{"compound": "orthorhombic CdO4Se", "space_group": "#31", "experimental value": "CdO4Se (phase not stated): formation enthalpy -151.3 kcal/mol (298 K)", "method": "r²SCAN+rVV10", "formation enthalpy [eV/atom]": -1.03}